Calculated properties

* vacuum-separated HfO₂ (001) slab containing 6 cation planes and constructed from the antipolar orthorhombic structure (space group Pbca), Miller indices based on a 10.0 × 5.2 × 5.0 Å unit cell, unpassivated, 2 Gd_Hf + 1 V_O per 52 Å² cell, Gd in the surface cation layer: r2SCAN on r2SCAN+rVV10 geometries (remark: the same calculation in r2SCAN+rVV10 missed its lab check; includes a rearrangement of a face with the dopants in the middle) segregation energy relative to the film center (negative if favorable) -0.694 eV per Gd